At the HSE06 level, tin at a substitutional site next to a hydrogen interstitial defect in C (space group Fd-3m) (net magnetization 1 μB (q = 0), 0 μB (q = -1)) (remark: the pair isn't bound at some charges) shows a total mass-weighted distortion ΔQ (0/-1) of 0.90 amu^½ Å and a maximum ionic displacement between the 0 and -1 charge states of 0.20 angstrom.

At the DD-PBE0 on HSE06 geometries level, hafnium-site strontium next to hafnium-site tungsten in m-HfO$_{2}$ (charge +1, spin 1/2, about C1 symmetry, nucleus: Hf with 7 O at 2.04 to 2.27 Å, 3.89 Å from the atom with the most spin) (remark: this charge is never the stable one; the isotropic part lacks core polarization) shows an isotropic hyperfine coupling constant of ¹⁷⁷Hf of 5.40 MHz and an axial part (A∥ − A$_{iso}$)/2 of the ¹⁷⁷Hf hyperfine tensor of 2.88 MHz.

According to harmonic transition-state theory on optB88-vdW//rev-vdW-DF2, the reaction Ni(tmeda)Cl* → Ni(tmeda)* + Cl* on Si-terminated NiSi2(111) (tmeda: tetramethylethylenediamine) (remark: the same calculation in rev-vdW-DF2 missed its lab check on barriers) has a decadic logarithm of the forward rate coefficient in s⁻¹ at 200 °C of 10.2, a decadic logarithm of the forward rate coefficient in s⁻¹ at 300 °C of 10.7 and a log10(k$_{rev}$/s⁻¹) at 300 °C, per site at unit coverages of 6.9.

At the ωB97M-V/C-PCM//B3LYP-D4 level, the hydrolysis of the Si–Br bond in Si(SiH$_{3}$)$_{3}$–Br (a cluster model of halogen-etched silicon) in aqueous solution (4 additional explicit water molecules, pure water, associative mechanism) (remark: this method missed its lab check; no saddle was found, so a constrained structure stands in for it) shows a relative Gibbs energy of TS1 (Si-O formation, 25 °C, separated reactants taken as zero) of 43.1 kJ/mol.

At the ωB97X-D3(BJ) level, gaseous ZrCl3(dmae)⁻ (doublet, anion of: trichloro(2-dimethylaminoethoxo)zirconium) shows a vibrational zero-point energy of 4.059 eV.

At the B3LYP-D4/C-PCM level, the third transition state in the aqueous cleavage of the Si-O bond of Si(OH)3-OSiH3 (a cluster model of SiO2) by H3PO4 (2 further explicit waters, etchant at 1 mol/L, associative path; at this point: Si-O breaks) shows a silicon–oxygen separation along the bond to the leaving group of 2.241 angstrom and a magnitude of the imaginary frequency ν‡ of 83 1/cm.

According to r²SCAN, an O atom (bonded to 1 In, 1 Ga and 2 Zn; 2.98 Å from the defect) at an O vacancy with one H 3.0 Å away (charge -1; as H on metal; the missing O was bonded to 2 In and 1 Zn; the metals nearest to the vacant site are In at 1.4 Å, In at 2.4 Å, Zn at 2.6 Å, Ga at 3.1 Å and In at 3.7 Å) in amorphous InGaZnO4 of low density (4.75 g/cm³) (remark: not checked against measurements; a learned potential made the glass; metals trap two of the electrons, and in HSE06 such forms are almost never as stable as charge +1; without the cell's charged background, about 0.2 eV higher per unit of positive charge; with the core hole its sign may differ) has an O 1s BE shift (initial state only) vs. mean O BE of the defect-free film of 0.25 eV and a defect-induced initial-state shift in the O 1s binding energy of the same atom of -0.44 eV.

At the r2SCAN ΔSCF level, tungsten-site titanium in tungstenite (WS$_{2}$) (space group P6$_{3}$/mmc) (2H polytype, at the measured lattice, charge 0, atom: Ti with 6 S at 2.40 Å, part of the defect) (remark: such values missed their lab check, which had only other elements) shows a Ti 2p BE shift due to initial-state effects, relative to the Ti-on-W defect at q = -2 of 1.04 eV.

According to r²SCAN, In$_{2}$O$_{3}$ (cubic, Ia-3) with 6.25% P occupancy of the In sublattice (1.9×10²¹ cm⁻³) (neutral dopant in a periodic supercell, site coordinated by 6 O, undoped r2SCAN lattice parameters, site symmetry 2, without SOC) (remark: the same calculation in HSE06 missed its lab check; the host is distorted throughout the cell; the Fermi level is uncertain) has a Fermi energy measured from the top of the valence band of 3.797 eV and an absorption-edge blueshift of 2.175 eV.

At the HSE06 ΔSCF on r2SCAN+rVV10 geometries level, a C atom (in C4H12N2Sn; bonded to 3 H and N; C-N 1.47 Å; one of 2 alike) of reacted Sn(NMe2)4 (split into C4H12N2Sn (on Al and N), C2H6N (on Al and N) and C2H6N (on Al)) on bare AlN(10-10) (coverage 0.59 per nm²) (remark: not checked against measurements; other products may be lower) shows a C 1s CLS w.r.t. C coordinated to 3 H and 1 N in a free Sn(NMe2)4 molecule of -0.70 eV.

According to RPBE on r2SCAN geometries, hafnium at a substitutional site in W (space group Im-3m) (remark: not checked against measurements) has an E$_{sol}$(Hf) vs. bulk Hf of -0.10 eV.

At the PBEsol level, the band of the O-H stretch of hydrogen-bonded OH bonded to Si (one mode per cell) at the reacting site after the step O-Ru(C5H5)* + H2O → O-Ru(OH)* + CpH (earlier: RuCp2 binds at O-H and loses Cp as CpH) on low-cristobalite SiO$_{2}$(101) (single-silanol coverage: 4.9 nm⁻²) (cell covering 1.6 square nanometres) (remark: the product may have lower forms) shows a d$_{avg}$ of the bonds involved in the stretching mode of 1.001 angstrom.

At the HSE06 level, selenium-site bismuth in antimonselite (Sb$_{2}$Se$_{3}$) (at the 4c position, 3 × Sb at ⟨d⟩ = 2.87 Å) (remark: spin-orbit coupling matters here, and is left out; a lower state may be missing; not checked against measurements) shows a trap level E$_{t}$ − E$_{v}$ (+1/-1) of 0.86 eV and a trap depth E$_{c}$ − E$_{t}$ (+1/-1) of 0.58 eV.

According to r²SCAN, Mo at a Co site of the [001] Σ5 (310) symmetric tilt grain boundary in C1 (CaF2-type) CoSi$_{2}$ (0.89 nm² per solute atom) (remark: not checked against measurements; a lower, rearranged form isn't counted; the solute relaxes over 1 Å off that site) has a segregation energy from its most stable form, off the lattice sites beside an empty Co site, in bulk CoSi2 (negative if bound) (most stable site) of -2.14 eV.

At the RPBE on r2SCAN geometries level, vacancy-mediated copper diffusion in RhAl (space group Pm-3m) (occupying the Rh lattice site, associated with a missing Rh atom) (remark: not checked against measurements) shows a solute–vacancy binding energy (positive = attractive) of 0.07 eV.

At the PBEsol level, diffusion of the pair of substitutional Si and a vacancy on Ti sites along the Σ5 (001) twist grain boundary in rock-salt TiN (remark: not checked against measurements) shows a point-defect segregation energy from bulk TiN (negative if exothermic) of -2.08 eV.

At the rev-vdW-DF2 level, WOCl$_{4}$(ads) → WCl$_{4}$(ads) + O(ads) on Si-terminated tetragonal WSi$_{2}$(112), CH$_{3}$-precovered at 4.8 nm⁻² (1.24 nm² of surface per periodic cell) (remark: this method missed its lab check on clean surfaces' barriers; the clean surface was searched harder than the layer; it binds differently on the clean surface) shows a ΔΔE_TS (covered − clean, each vs. gas phase) of 1.93 eV.

According to HSE06 on r2SCAN+rVV10 geometries, w-ZnS (stress-free, uniform polarization reversal through the layered hexagonal structure) has a theoretical VBM–CBM gap (at the transition state) of 2.54 eV.

According to HSE06, zirconium-site gallium next to zirconium-site scandium in monoclinic ZrO$_{2}$ (space group P2$_{1}$/c) (charge -1, spin 1/2, about C1 symmetry, nucleus: Ga with 6 O at 1.92 to 2.11 Å, part of the defect, 2.11 Å from the atom with the most spin) (remark: this charge is never the stable one; the isotropic part lacks core polarization) has a gallium-69 hyperfine parameter along the principal axis of weakest coupling of -52.0 MHz, an intermediate-magnitude principal value of the ⁶⁹Ga hyperfine tensor of -52.5 MHz and a ⁶⁹Ga principal hyperfine coupling constant (largest in magnitude) of -55.0 MHz.

According to HSE06 ΔSCF on r2SCAN geometries, an In atom (with a share of the trapped electrons; neighbours O at 2.16, 2.19, 2.24 and 2.27 Å; nearest metal In at 2.84 Å; 2.75 Å from the defect) at interstitial H (charge -1; as a hydroxyl; nearest metals Zn at 2.5 Å, Zn at 2.6 Å, In at 2.7 Å, In at 2.8 Å and In at 3.1 Å) in amorphous phase of In-Ga-Zn-O with 1:3:6 cation stoichiometry (remark: not checked against measurements; a learned potential made the glass; metals trap two of the electrons, and in HSE06 such forms are almost never as stable as charge +1; without the cell's charged background, about 0.2 eV higher per unit of positive charge) has an In 3d core-level shift (CLS) from the mean In binding energy in the pristine film of -0.15 eV.

At the harmonic transition-state theory on r2SCAN+rVV10//rev-vdW-DF2 level, the reaction Ni(iPr-dad)2* → Ni(CH3CH(CH3)NCHCHNC(CH3)CH3)(iPr-dad)* + H* on Ni/Si-terminated NiSi(111) precovered with 3.9 Cl per nm² (1.54 nm² cell, iPr-dad: 1,4-diisopropyl-1,4-diazabutadiene) (remark: the same calculation in rev-vdW-DF2 missed its lab check on clean surfaces' barriers; includes a transfer of charge that depends on the cell, and is probably overstated; the layer rearranges into a higher form than its reference, and a lower one may exist; the search may have missed a lower arrangement of the layer; may be too fast, as any rise to the separated fragments isn't counted) shows a decadic logarithm of the forward rate coefficient in s⁻¹ at 200 °C of 10.4, a decadic logarithm of the forward rate coefficient in s⁻¹ at 300 °C of 10.6 and a decadic logarithm of the forward rate coefficient in s⁻¹ at 400 °C of 10.8.

According to HSE06, Cd on Ga's site next to Cd on Ga's site in wurtzite GaN (space group P63mc) (net spin 1 μB at charge -1 and 0 μB at charge -2) (remark: the pair isn't bound at some charges; such barriers missed their lab check, and real ones can be far lower) has a ΔE$_{b}$ for electron capture, q = -1 (classical, from potential energy curves along the configuration coordinate) of 1.01 eV, a Marcus-theory energy barrier to electron capture, initial charge -1 of 1.42 eV and a ΔE$_{b}$ for h⁺ capture (Marcus), initial charge state -2 of 0.55 eV.

According to r2SCAN+rVV10, one Ne atom in a-Ga$_{2}$O$_{3}$ (energetically preferred site in one glass model, centered 2.24 Å from the nearest atom of the unperturbed network, closest approach Ne–O at 2.43 Å, guest at rest) (remark: a learned potential made the glass) has a highest harmonic vibrational wavenumber of the guest in the rigid glass of 260 1/cm, a 2nd highest harmonic vibrational wavenumber of the guest in the rigid glass of 150 1/cm and a harmonic wavenumber ν̃ of the 3rd highest guest mode in a rigid glass matrix of 100 1/cm.

At the PBEsol level, aluminum-site hafnium next to a vacant aluminum site in θ-Al$_{2}$O$_{3}$ (minimum-energy geometry along the jump path) (remark: a rival form or path lies close; not checked against measurements) shows a relaxation volume ΔV$_{rel}$ of the -2 charge state, Fermi energy at the valence band edge of 10.3 Å³ and a relaxation volume in charge state -2 with the Fermi level at the conduction band minimum of -4.1 Å³.